According to HSE06 on r²SCAN geometries, an O atom (neighbours Ga at 2.05 Å (which has 5 O), In at 2.08 Å (5 O), In at 2.14 Å (4 O); 2.84 Å from the defect) at an O vacancy (charge +1; the missing O was bonded to 3 In; nearest metals In at 1.9 Å, In at 2.2 Å, In at 2.3 Å, Ga at 3.0 Å and Zn at 3.1 Å) in amorphous In-Ga-Zn oxide (In:Ga:Zn = 4:2:3) (remark: a learned potential made the glass; it may ionize in a larger cell; this form is never the stable one in HSE06) has a net s spin on the atom (in its PAW sphere) of 0.006 electrons and a net p spin on the atom (in its PAW sphere) of 0.053 electrons. According to HSE, (Cr_WV_Se) pair in suspended monolayer 2H-WSe2 (remark: such sites, shapes and spins missed their lab check) has a net spin moment (charge +1) of 3 μB, a distance from the Cr atom to its nearest neighbour, Se (charge +1) of 2.41 Å, a Bader charge of the Cr atom (charge +1) of 1.03 e, a distance from the Cr atom to its nearest neighbour, Se (charge 0) of 2.43 Å, a Bader charge of the Cr atom (charge 0) of 1.03 e and a distance from the Cr atom to its nearest neighbour, Se (charge -1) of 2.44 Å.